{"formula": "Er3Pd2CuIn3", "sg": "P-62m", "case": "(11-21) surface", "xc": "DFT-r2SCAN", "surface energy per unit area [J/m^2]": 1.2}
{"formula": "Eu2RuH6", "sg": "Fm-3m", "case": "(111) surface", "xc": "DFT-r2SCAN", "surface energy per unit area [J/m^2]": 0.6}